Simulation summary

According to HSE06, W in an interstitial position (W_i) in ordered Ge0.25Si0.75 (P-4m2, No. 115) (alloy with ordered site occupancies) has a nearest-neighbor W-Si distance (charge state +1) of 2.43 Å and a nearest-neighbor W-Si distance (charge state 0) of 2.42 Å.